r²SCAN run on monoclinic CaAuSi (C2/m, #12) finished: formation energy per atom = -0.70 eV per atom
r²SCAN run on Ca3Pd2Ga7 (R-3m) finished: formation energy per atom = -0.58 eV per atom
r²SCAN run on tetragonal Rb2TlPuO6 (I4/mmm, #139) finished: formation energy per atom = -1.92 eV per atom
r²SCAN run on Y3ScIn2 (Cmmm) finished: formation energy per atom = -0.42 eV per atom
r²SCAN run on tetragonal LaSc2Ir2 (I4/mmm, #139) finished: formation energy per atom = -0.88 eV per atom
r²SCAN run on hexagonal ZrCu2Zn3 (P63/mmc, #194) finished: formation energy per atom = -0.20 eV per atom
r²SCAN run on tetragonal Na2ClF (P4/nmm, #129) finished: formation energy per atom = -2.47 eV per atom
r²SCAN run on hexagonal LaCo3Si2 (P6/mmm, #191) finished: formation energy per atom = -0.47 eV per atom
r²SCAN run on orthorhombic GaNb2S4 (Imm2, #44) finished: formation energy per atom = -1.08 eV per atom
r²SCAN run on Ba3MgGe2O8 (P-3m1) finished: formation energy per atom = -2.68 eV per atom
r2SCAN+rVV10 run on monoclinic P4O3S6 (P21/m, #11) finished: formation energy per atom = -0.83 eV per atom
r²SCAN run on tetragonal Y4Ag3Zn (P4/mmm, #123) finished: formation energy per atom = -0.34 eV per atom
r²SCAN run on W4Mo5Cr (P4/mmm) finished: formation energy per atom = 0.06 eV per atom
r²SCAN run on tetragonal YScZr2Sb2 (I4mm, #107) finished: formation energy per atom = -0.87 eV per atom
r²SCAN run on tetragonal AgTeSe2 (I4/mmm, #139) finished: formation energy per atom = 0.00 eV per atom
r2SCAN+rVV10 run on tetragonal Ba2SrGeO (P4/mmm, #123) finished: formation energy per atom = -1.54 eV per atom